{"compound": "Ti₂CN", "space_group": "R-3m", "system": "+1.6% strain along the [0001] axis, no transverse cell relaxation", "method": "GGA-PBEsol", "average nearest-neighbor distance ⟨d_NN⟩ [angstrom]": 2.124, "shortest Ti–neighbor distance in the first coordination shell [angstrom]": 2.119, "longest center-to-vertex distance in the Ti coordination polyhedron [angstrom]": 2.156}
{"compound": "TiZr₃O₈", "space_group": "I4/mmm", "system": "in the unit cell of HfZr₃O₈", "method": "r2SCAN meta-GGA", "average nearest-neighbor distance ⟨d_NN⟩ [angstrom]": 2.172, "mean bond length between the Ti site and its 8 nearest neighbours [angstrom]": 2.158}
{"compound": "WSSe", "system": "sheet", "method": "GGA-PBE", "average nearest-neighbor distance ⟨d_NN⟩ [angstrom]": 2.460, "thickness d from the bottommost to the topmost atom [angstrom]": 3.393, "cell length a [angstrom]": 3.252, "b [angstrom]": 5.624, "mean bond length between the W site and its 6 nearest neighbours [angstrom]": 2.484}
{"compound": "V₃S₄Se₂", "space_group": "P-3m1", "system": "+1.5% strain along the [11-20] axis, no transverse cell relaxation", "method": "PBE+D3(BJ)", "average nearest-neighbor distance ⟨d_NN⟩ [angstrom]": 2.368, "shortest V–neighbor distance in the first coordination shell [angstrom]": 2.327, "longest center-to-vertex distance in the V coordination polyhedron [angstrom]": 2.485}
{"compound": "Pt4S5Se3", "space_group": "Cm", "system": "on the lattice of Sn4S5Se3", "method": "GGA-PBEsol", "average nearest-neighbor distance ⟨d_NN⟩ [angstrom]": 2.440, "mean bond length between the Pt site and its 6 nearest neighbours [angstrom]": 2.462}
{"compound": "Mg₂CdO₃", "space_group": "Immm", "system": "(001) in-plane biaxial strain of +3%, no out-of-plane cell relaxation", "method": "GGA-PBEsol", "average nearest-neighbor distance ⟨d_NN⟩ [angstrom]": 2.157, "shortest Cd–neighbor distance in the first coordination shell [angstrom]": 2.290, "longest center-to-vertex distance in the Cd coordination polyhedron [angstrom]": 2.351}
{"compound": "IrPtO₄", "space_group": "Pmmm", "system": "(001) in-plane biaxial strain of -1.5%, no out-of-plane cell relaxation", "method": "GGA-PBE", "average nearest-neighbor distance ⟨d_NN⟩ [angstrom]": 1.972, "shortest Pt–neighbor distance in the first coordination shell [angstrom]": 1.968, "longest center-to-vertex distance in the Pt coordination polyhedron [angstrom]": 2.010}
{"compound": "gallium telluride", "space_group": "R3m", "system": "in the unit cell of GaSe", "method": "PBE+D3(BJ)", "average nearest-neighbor distance ⟨d_NN⟩ [angstrom]": 2.467, "mean bond length between the Te site and its 3 nearest neighbours [angstrom]": 2.577}
{"compound": "NbRu₃Al₂", "space_group": "Cmmm", "system": "+3.6% strain along the [001] axis, no transverse cell relaxation", "method": "GGA-PBEsol", "average nearest-neighbor distance ⟨d_NN⟩ [angstrom]": 2.643, "shortest Nb–neighbor distance in the first coordination shell [angstrom]": 2.669, "longest center-to-vertex distance in the Nb coordination polyhedron [angstrom]": 2.670}
{"compound": "BaCaZr₂O₆", "space_group": "Pmm2", "system": "in the unit cell of BaSrZr₂O₆", "method": "GGA-PBEsol", "average nearest-neighbor distance ⟨d_NN⟩ [angstrom]": 2.160, "mean bond length between the Ca site and its 12 nearest neighbours [angstrom]": 2.902}
{"compound": "VTiSi₂", "space_group": "Pmmm", "system": "in the unit cell of ZrTiSi₂", "method": "DFT-LDA", "average nearest-neighbor distance ⟨d_NN⟩ [angstrom]": 2.674, "mean bond length between the V site and its 12 nearest neighbours [angstrom]": 2.805}
{"compound": "BaTiTe2H2", "space_group": "Pmm2", "system": "+2.25% biaxial strain in the (100) plane, other dimensions held", "method": "GGA-PBE", "average nearest-neighbor distance ⟨d_NN⟩ [angstrom]": 2.380, "shortest H–neighbor distance in the first coordination shell [angstrom]": 1.813, "longest center-to-vertex distance in the H coordination polyhedron [angstrom]": 2.062}
{"compound": "Sc₂ZnPb", "space_group": "P4/mmm", "system": "+4.5% strain along the [100] axis, no transverse cell relaxation", "method": "GGA-PBEsol", "average nearest-neighbor distance ⟨d_NN⟩ [angstrom]": 2.998, "shortest Zn–neighbor distance in the first coordination shell [angstrom]": 2.956, "longest center-to-vertex distance in the Zn coordination polyhedron [angstrom]": 2.956}
{"compound": "Bi2Se2Te", "system": "sheet, -1.5% biaxial strain in its plane", "method": "GGA-PBE", "average nearest-neighbor distance ⟨d_NN⟩ [angstrom]": 2.955, "thickness d from the bottommost to the topmost atom [angstrom]": 7.426, "shortest Te–neighbor distance in the first coordination shell [angstrom]": 3.254, "longest center-to-vertex distance in the Te coordination polyhedron [angstrom]": 3.254}
{"compound": "AuGaSSe", "system": "sheet", "method": "DFT-LDA", "average nearest-neighbor distance ⟨d_NN⟩ [angstrom]": 2.415, "thickness d from the bottommost to the topmost atom [angstrom]": 4.623, "cell length a [angstrom]": 3.734, "mean bond length between the Au site and its 4 nearest neighbours [angstrom]": 2.452}
{"compound": "NaSbO3", "space_group": "Pm-3m", "method": "DFT-LDA", "remark": "doubtful", "average nearest-neighbor distance ⟨d_NN⟩ [angstrom]": 2.102}
{"compound": "chromium niobate", "space_group": "I-4m2", "system": "(001) in-plane biaxial strain of +3%, no out-of-plane cell relaxation", "method": "r2SCAN meta-GGA", "average nearest-neighbor distance ⟨d_NN⟩ [angstrom]": 1.988, "shortest Cr–neighbor distance in the first coordination shell [angstrom]": 2.013, "longest center-to-vertex distance in the Cr coordination polyhedron [angstrom]": 2.048}
{"compound": "Nb₅C₆", "space_group": "P6₃/mcm", "system": "+5.4% shear, axes [11-20] and [0001]", "method": "r2SCAN meta-GGA", "average nearest-neighbor distance ⟨d_NN⟩ [angstrom]": 2.157, "shortest Nb–neighbor distance in the first coordination shell [angstrom]": 2.136, "longest center-to-vertex distance in the Nb coordination polyhedron [angstrom]": 2.308}
{"compound": "NiCuAl₂", "space_group": "Imm2", "system": "+1% strain along the [001] axis, no transverse cell relaxation", "method": "GGA-PBEsol", "average nearest-neighbor distance ⟨d_NN⟩ [angstrom]": 2.484, "shortest Ni–neighbor distance in the first coordination shell [angstrom]": 2.478, "longest center-to-vertex distance in the Ni coordination polyhedron [angstrom]": 2.819}
{"compound": "copper germanide", "space_group": "Pmmn", "system": "in the unit cell of Cu₃Sn", "method": "GGA-PBEsol", "average nearest-neighbor distance ⟨d_NN⟩ [angstrom]": 2.642, "mean bond length between the Ge site and its 12 nearest neighbours [angstrom]": 2.699}
{"compound": "InGa₃N₄", "space_group": "P6₃mc", "system": "+1.12% shear, axes [1-100] and [0001]", "method": "r2SCAN meta-GGA", "average nearest-neighbor distance ⟨d_NN⟩ [angstrom]": 1.974, "shortest In–neighbor distance in the first coordination shell [angstrom]": 2.122, "longest center-to-vertex distance in the In coordination polyhedron [angstrom]": 2.168}
{"compound": "Bi₇As₃", "space_group": "Cm", "system": "(010) in-plane biaxial strain of -3%, no out-of-plane cell relaxation", "method": "GGA-PBE", "average nearest-neighbor distance ⟨d_NN⟩ [angstrom]": 2.851, "shortest Bi–neighbor distance in the first coordination shell [angstrom]": 2.788, "longest center-to-vertex distance in the Bi coordination polyhedron [angstrom]": 3.429}
{"compound": "Ru3Ir", "space_group": "Pmm2", "system": "+1.5% biaxial strain in the (010) plane, other dimensions held", "method": "r2SCAN meta-GGA", "average nearest-neighbor distance ⟨d_NN⟩ [angstrom]": 2.669, "shortest Ir–neighbor distance in the first coordination shell [angstrom]": 2.675, "longest center-to-vertex distance in the Ir coordination polyhedron [angstrom]": 2.760}
{"compound": "Mn₃Fe₃Ni₄", "space_group": "P4/mmm", "system": "+3.6% strain along the [110] axis, no transverse cell relaxation", "method": "GGA-PBEsol", "remark": "doubtful", "average nearest-neighbor distance ⟨d_NN⟩ [angstrom]": 2.463, "shortest Fe–neighbor distance in the first coordination shell [angstrom]": 2.433, "longest center-to-vertex distance in the Fe coordination polyhedron [angstrom]": 2.534}